Simulation summary

r2SCAN+rVV10 run on interstitial oxygen near the interface between amorphous HfO₂ and monolayer WSe₂, 6.8 Å into the amorphous HfO2 from interface 2, bonded to 3 Hf at charge 0, bonded to 3 Hf at charge -2 (remark: one site in one model; shallow levels aren't counted; its depth differs with its charge) finished: stable charge state q for all Fermi levels in the gap of the WSe₂ monolayer = -2 e